formula & symmetry & system & method & result \\
\hline
CNb$_2$Si$_3$Zr$_3$ & No. 7 & - & DFT-r2SCAN & calculated bandgap 0.00 eV \\
LiAgTe & F-43m & (110) surface & HSE06, with the vacuum from r2SCAN & ionisation potential at the HSE06 level 4.90 eV; E$_{vac}$ − E$_C$ (HSE06) 3.29 eV \\